DFT results

Within GGA-PBE, AlSc2N3 in P-3m1 is found to have a ΔH_f of -1.62 eV per atom.